{"formula": "CuAl2", "sg": "I4/mcm", "case": "S hopping between interstitial positions, highest saddle point for 3D diffusion, S coordinated by 4 Al and 2 Cu, host Al displaced from lattice sites", "xc": "r²SCAN", "shortest S-Al distance [Å]": 2.20, "shortest S-Cu distance [Å]": 2.24, "distance of S from the nearest ideal Al site (a vacated one) [Å]": 1.43, "length of S's hop [Å]": 4.24}
{"formula": "CsCl-type RuAl bicrystal with S-for-Ru substitution at its Σ5 (310)[001] symmetric tilt boundary", "case": "solute coverage 1.18 atoms/nm²", "xc": "r²SCAN", "shortest S-Al distance [Å]": 2.28, "shortest S-Ru distance [Å]": 2.28, "Bader charge of the S solute [e]": -1.05, "expansion normal to the boundary, relative to the clean one [Å]": 0.06}
{"formula": "Al", "sg": "Fm-3m", "case": "Ti_Al–S_Al pair (with S off-center), 4.44 Å pair in a 108-site cell, parent sites 4.88 Å apart, 2 host atoms common to both first shells, S–Al coordination number 5", "xc": "r²SCAN", "shortest S-Al distance [Å]": 2.32, "displacement of S off the lattice site [Å]": 0.69}
{"formula": "S substituting for Al at the Σ5 (310)[001] symmetric tilt grain boundary in L12 Al3Sc", "case": "1.89 solute atoms per nm²", "xc": "r²SCAN", "shortest S-Al distance [Å]": 2.29, "shortest S-Sc distance [Å]": 2.64, "expansion normal to the boundary, relative to the clean one [Å]": 0.11}